{"formula": "Cr2Cs9P4H5", "sg": "I4/mmm", "xc": "r2SCAN+rVV10", "volume [Å³/atom]": 33}
{"formula": "PtRb2Br4", "sg": "P4/mmm", "xc": "r2SCAN+rVV10", "ΔE_f [eV atom⁻¹]": -1.3}